Formula & Symmetry & System & Theory & Remark & Result \\
\hline
MgPd$_3$Au$_{12}$ & P4/mmm, #123 & Cu$_{\mathrm{Pd}}$ (site 2 of 2), 1/6 substitution & PBEsol & - & density of states within about 0.4 eV of the Fermi level 0.328 states/eV per atom \\
Y5S7 & C2/m & - & HSE06 & - & density of states within about 0.4 eV of the Fermi level 0.123 states/eV per atom \\
Hf$_7$C$_3$ & R-3m, #166 & - & optB88-vdW & - & density of states within about 0.4 eV of the Fermi level 0.615 states/eV per atom \\
L12 TiRh$_3$ & - & - & r2SCAN+SOC & - & density of states within about 0.4 eV of the Fermi level 0.846 states/eV per atom \\
BaZnGa & P6$_3$/mmc, #194 & Cs$_{\mathrm{Ba}}$, 1/8 substitution & LDA & - & density of states within about 0.4 eV of the Fermi level 0.838 states/eV per atom \\
Mo$_3$VSe$_7$Te & Cm, #8 & I$_{\mathrm{Se}}$ (site 3 of 5), 1/28 substitution & r2SCAN+SOC & - & density of states within about 0.4 eV of the Fermi level 0.365 states/eV per atom \\
PbO$_2$ & Pnma, #62 & - & LDA & doubtful: the average over energy may be far from the value at the Fermi level itself, and can even change the other way & density of states within about 0.4 eV of the Fermi level 0.522 states/eV per atom \\
Ca3PbCu4As4F4 & I4mm & - & r²SCAN & - & density of states within about 0.4 eV of the Fermi level 0.381 states/eV per atom \\
BaZnGe & Cmcm, #63 & - & rev-vdW-DF2 & - & density of states within about 0.4 eV of the Fermi level 0.421 states/eV per atom \\
Ag$_2$GeSbS$_4$ & Pmn2$_1$, #31 & - & optPBE-vdW & - & density of states within about 0.4 eV of the Fermi level 0.134 states/eV per atom \\
Fe$_5$Co$_3$B$_8$ & Pm, #6 & neutral Vac$_{\mathrm{Fe}}$ (site 3 of 5), periodic cell with 32 atoms & r²SCAN & - & density of states within about 0.4 eV of the Fermi level 0.479 states/eV per atom; spin polarisation near the Fermi level -25.49 %; net spin moment of the cell 13.49 μB; largest spin moment on one atom 1.960 μB \\
Ni$_6$Sb & P4/mmm, #123 & - & PBEsol+SOC & - & density of states within about 0.4 eV of the Fermi level 1.379 states/eV per atom; largest spin moment on one atom 0.561 μB; largest orbital moment on one atom, in size 0.040 μB \\
Nb$_4$InGaB$_2$ & P-6m2, #187 & Cd$_{\mathrm{In}}$, 1/4 substitution & r²SCAN & - & density of states within about 0.4 eV of the Fermi level 0.328 states/eV per atom \\
ZrNi$_4$Ag & F-43m, #216 & - & MS0 & - & density of states within about 0.4 eV of the Fermi level 0.617 states/eV per atom \\
Mg$_9$Zr$_3$Zn$_2$Cu$_{22}$ & Cm, #8 & closely spaced impurity pair & HSE06 & - & density of states within about 0.4 eV of the Fermi level 0.332 states/eV per atom \\
YPt6Ga & P4/mmm & Sn substituting for Ga, 1 in 4 & TM & - & density of states within about 0.4 eV of the Fermi level 0.580 states/eV per atom \\
LaZrTe3 & C2/m & neutral Te vacancy (3-fold site), 30-atom cell & r²SCAN & - & density of states within about 0.4 eV of the Fermi level 0.592 states/eV per atom \\
HfSi$_2$ & C2/c, #15 & Sb$_{\mathrm{Si}}$ (next to 4 Hf and 4 Si), 1/20 substitution & HISS & - & density of states within about 0.4 eV of the Fermi level 0.248 states/eV per atom \\
ZrTi$_3$NbN$_5$ & R3m, #160 & neutral Zr$_{\mathrm{Ti}}$ (site 1 of 3), periodic cell with 40 atoms & r2SCAN+D3(BJ)-ATM & - & density of states within about 0.4 eV of the Fermi level 0.379 states/eV per atom \\
Pt$_3$Te$_8$ & R-3, #148 & neutral Vac$_{\mathrm{Te}}$ (2-fold site), periodic cell with 33 atoms & PBEsol & - & density of states within about 0.4 eV of the Fermi level 0.501 states/eV per atom \\
corundum-type Ti$_2$O$_3$ & R-3c, #167 & H$_{\mathrm{O}}$, 16.7% H-doped & PBEsol & doubtful: the average over energy may be far from the value at the Fermi level itself, and can even change the other way & density of states within about 0.4 eV of the Fermi level 0.510 states/eV per atom \\
Hf$_3$Zr$_2$Se$_7$Te$_3$ & P3m1, #156 & S$_{\mathrm{Se}}$ (site 6 of 7), 1/21 substitution & MS-B86bl & - & density of states within about 0.4 eV of the Fermi level 0.217 states/eV per atom \\
Sc$_2$NbSi$_2$ & P4/mbm, #127 & - & MS-B86bl & - & density of states within about 0.4 eV of the Fermi level 0.783 states/eV per atom \\
Cu$_3$Si & C2/m, #12 & neutral C$_{\mathrm{i}}$, periodic cell with 32 atoms & rev-vdW-DF2 & - & density of states within about 0.4 eV of the Fermi level 0.269 states/eV per atom \\
Fe$_5$Co$_3$ & R-3m, #166 & - & SOGGA & - & density of states within about 0.4 eV of the Fermi level 0.647 states/eV per atom; spin polarisation near the Fermi level -38.97 %; largest spin moment on one atom 2.727 μB \\
B2 PdAl & Pm-3m & Pt substituting for Al, 12.5% Pt & LDA & - & density of states within about 0.4 eV of the Fermi level 0.359 states/eV per atom \\
ScZrIrAg & F-43m & neutral Zr vacancy, 32-atom cell & r²SCAN & - & density of states within about 0.4 eV of the Fermi level 0.691 states/eV per atom \\
Rh$_5$PtAl$_6$ & C2/m, #12 & Cd$_{\mathrm{Al}}$ (next to 6 Al, 2 Pt and 6 Rh), 1/18 substitution & PBEsol & - & density of states within about 0.4 eV of the Fermi level 0.325 states/eV per atom \\
La4GaSn3 & Pmm2 & Zn substituting for Ga, 1 in 4 & HISS & - & density of states within about 0.4 eV of the Fermi level 0.653 states/eV per atom \\
Ti4SiN3 & P63/mmc & Sn substituting for Si, 25% Sn & PBEsol & - & density of states within about 0.4 eV of the Fermi level 0.461 states/eV per atom \\
TaIr5Al4 & P4/mmm & - & PBEsol & - & density of states within about 0.4 eV of the Fermi level 0.215 states/eV per atom \\
C15 YbPt$_2$ & - & Au$_{\mathrm{Pt}}$, 1/16 substitution & rMS-RPBEl & doubtful & density of states within about 0.4 eV of the Fermi level 0.588 states/eV per atom \\